Formula & Space group & Functional & Result \\
\hline
Li$_{5}$Hf$_{13}$N$_{16}$ & #10 & r2SCAN meta-GGA & ρ$_{calc}$ 11.44 g cm⁻³; signed distance to the hull of all other phases (positive above) 13 meV per atom; crystal binding energy relative to isolated atoms 6.65 eV per atom; electronic density of states at the Fermi level N(E$_{F}$) 0.09 per eV per atom \\
WRe7 & Fm-3m & r2SCAN meta-GGA & ρ$_{calc}$ 20.73 g cm⁻³; signed distance to the hull of all other phases (positive above) 113 meV per atom; crystal binding energy relative to isolated atoms 7.36 eV per atom; electronic density of states at the Fermi level N(E$_{F}$) 0.72 per eV per atom \\
CaHf8Sn7S24 & Pm & r2SCAN+rVV10 & ρ$_{calc}$ 5.47 g cm⁻³; signed distance to the hull of all other phases (positive above) 11 meV per atom; crystal binding energy relative to isolated atoms 5.23 eV per atom \\
CsNi$_{12}$AlTi$_{2}$O$_{18}$ & #12 & r2SCAN+U & ρ$_{calc}$ 5.37 g cm⁻³; signed distance to the hull of all other phases (positive above) 56 meV per atom \\